First-principles data

SCAN predicts that SnPt2Se6 [P-31m, trigonal] has a calculated band gap of 0.77 eV.
r2SCAN-L gives RhAg2F8 [C2/m, monoclinic] a calculated band gap of 0.00 eV.
vdW-DF-C09 gives SnTiS2Se2 [P-1, triclinic] a calculated band gap of 0.00 eV.
PBEsol gives Al4AsPSb2 [C2, monoclinic] a calculated band gap of 1.07 eV.
In the lab, bulk TeO2 (amorphous) shows an optical gap of 3.79 eV (UV optical absorption). HSE06 predicts that the (1 0 0) face of TeO2 (tellurium dioxide) [Ima2, orthorhombic] (10.4 Å thin film) (remark: doubtful: the cells may differ in a second way, such as a distortion that only some of them made, so their differences needn't come from the stated change) has a calculated band gap of 3.71 eV.
HSE06 gives the (1 0 0) face of WIr3 [Pmmn, orthorhombic] (8.7 Å thin film) a calculated band gap of 0.00 eV.
HSE06 gives the (100) surface of Ta8V [I4/mmm] (9.7 Å film) a calculated band gap of 0.00 eV.
PBEsol predicts that the (10-10) surface of Sc3Ru2Ir [P-3m1] (3.9 Å film) has a calculated band gap of 0.00 eV.
HSE06 predicts that TaNb3C2N2 [P-6m2, hexagonal] has a calculated band gap of 0.00 eV.
HSE06 gives the (10-11) face of Ti2V2W3 [R-3m, rhombohedral] (11.2 Å thin film) a calculated band gap of 0.00 eV.
r2SCAN gives the (1 1 0) face of Ca5Mg [P4/mmm, tetragonal] (11.1 Å thin film) a calculated band gap of 0.00 eV.
HSE06 predicts that Ag3AsS4 (silver thioarsenate) [I-42m, tetragonal] has a calculated band gap of 1.56 eV.
HSE06+D3(BJ) predicts that a nanosheet of ordered PtSe1.5Te0.5 [Pm, monoclinic] (2 layers thick) has a calculated band gap of 0.47 eV.
GW (G₀W₀@r2SCAN) predicts that the (1 1 0) face of Rb2Te5 [C2/m, monoclinic] (13.5 Å thin film) has a calculated band gap of 1.99 eV.
HSEsol gives the (1 0 0) face of Hf2CoGe2 [P4/mbm, tetragonal] (6.2 Å thin film) a calculated band gap of 0.00 eV.
HISS predicts that Hf3ZrIn3 [P63/m, hexagonal] has a calculated band gap of 0.00 eV.